Simulation summary

Calculations on an S atom (bonded to 6 F) of intact adsorbed SF6 on bare monoclinic ZrO2(-111) (coverage 0.75 per nm²) with r2SCAN ΔSCF on r2SCAN+rVV10 geometries (remark: not checked against measurements; less sure, as electrons probably drifted into a level that the hole pulls down; functionals disagree widely) yield a S 2p3/2 chemical shift referenced to the sulfur atom bonded to 6 F in the free SF6 molecule of -1.42 eV and a final-state contribution to the S 2p3/2 core-level shift relative to S bonded to 6 F in gas-phase SF6 of -2.17 eV. Calculations on a shorted MFM capacitor with a Pca21 ZrO2(001) ferroelectric layer and SrVO3(001) electrodes (SrO termination) (cation-plane thickness 8, cubic SrVO3 perovskite electrodes strained to the film, idealized abrupt single-domain model, P measured from cubic fluorite) with PBEsol on r2SCAN+rVV10 geometries (remark: the same calculation in HSE06 missed its lab check; the electrode is strained by up to 6.3%; sensitive to spin) yield an electron barrier Φe at the interface with negative bound polarization charge of 1.20 eV, an n-type SBH (polarization into the interface) of 1.78 eV, a hole injection barrier at the electrode from which the polarization points away of 2.63 eV and a hole barrier height for polarization directed toward the interface of 2.06 eV.